Calculations on ZnPbSe₂ (No. 31) with r2SCAN meta-GGA yield a volume of 28.5 Å³/atom.
Calculations on LaAg2GeSi (I4mm) (+2.4% biaxial strain in the (001) plane) with r2SCAN meta-GGA yield a lowest optical phonon at the zone centre (negative if imaginary) of 62.31 cm⁻¹.